Simulation summary

Q: What does WC give for Sr4Zn in Pm-3m (on the lattice of Sr4Ag) (remark: doubtful)?
A: The electronic DOS in a window of about ±0.2 eV centered on the Fermi energy is 1.018 states/eV per atom.

Q: What does r2SCAN give for MoNbSiTi in P4mm?
A: The electronic DOS in a window of about ±0.2 eV centered on the Fermi energy is 0.748 states/eV per atom, the ⟨v_F⟩ is 3.335 10⁵ m/s, the free-carrier plasma energy averaged over all directions is 4.295 eV, the unscreened plasma energy in the basal plane is 4.497 eV, the Drude plasma energy ħω_p along the c axis is 3.859 eV and the orientationally averaged ρλ figure of merit is 10.70 10⁻¹⁶ Ω m².

Task: estimate the r2SCAN result for Hf2N3Y in P-3m1 (uniaxial strain ε = +1% along [0001]).
Answer: electronic DOS in a window of about ±0.2 eV centered on the Fermi energy 0.242 states/eV per atom, energy difference ΔE with respect to the unstrained lattice 1.444 meV per atom and longitudinal stress in uniaxial tension (+) or compression (−) 3.737 GPa

Task: estimate the PBEsol result for Ag2MnPbTe4 in I-42m.
Answer: electronic DOS in a window of about ±0.2 eV centered on the Fermi energy 0.438 states/eV per atom, degree of spin polarisation around E_F 40.66 %, G_H 6.33 GPa, Young's modulus (Voigt–Reuss–Hill average) 18.10 GPa, c11 49.90 GPa and c12 42.02 GPa

Q: What does revTPSS give for hexagonal NbSi2?
A: The electronic DOS in a window of about ±0.2 eV centered on the Fermi energy is 0.374 states/eV per atom.

Q: What does r2SCAN give for CuHfNi2 in P4/mmm?
A: The electronic DOS in a window of about ±0.2 eV centered on the Fermi energy is 0.283 states/eV per atom, the ⟨v_F⟩ is 5.970 10⁵ m/s, the free-carrier plasma energy averaged over all directions is 4.566 eV, the unscreened plasma energy in the basal plane is 5.141 eV, the Drude plasma energy ħω_p along the c axis is 3.112 eV and the orientationally averaged ρλ figure of merit is 14.74 10⁻¹⁶ Ω m².

Q: What does PBEsol give for O3-LiMoO2?
A: The electronic DOS in a window of about ±0.2 eV centered on the Fermi energy is 0.241 states/eV per atom and the ⟨v_F⟩ is 6.602 10⁵ m/s.

Task: estimate the r2SCAN+rVV10 result for SSe3SnW in P3m1 (with the lattice vectors of TiWSSe3).
Answer: electronic DOS in a window of about ±0.2 eV centered on the Fermi energy 0.209 states/eV per atom

Q: What does optB86b-vdW give for Pt5Sn in P-62m?
A: The electronic DOS in a window of about ±0.2 eV centered on the Fermi energy is 0.835 states/eV per atom.

Task: estimate the r2SCAN result for TaNb3 in P2/m (on the lattice of TaMo3).
Answer: electronic DOS in a window of about ±0.2 eV centered on the Fermi energy 1.265 states/eV per atom, free-carrier plasma energy averaged over all directions 9.094 eV and orientationally averaged ρλ figure of merit 4.157 10⁻¹⁶ Ω m²

Task: estimate the r2SCAN+SOC result for SnGe2 in I41/amd.
Answer: electronic DOS in a window of about ±0.2 eV centered on the Fermi energy 0.044 states/eV per atom

Task: estimate the PBEsol result for Ca2CuO3 in Immm (under biaxial strain of +1% in the (100) plane).
Answer: electronic DOS in a window of about ±0.2 eV centered on the Fermi energy 0.118 states/eV per atom, energy difference ΔE with respect to the unstrained lattice 2.773 meV per atom and average in-plane stress (tensile positive) 3.579 GPa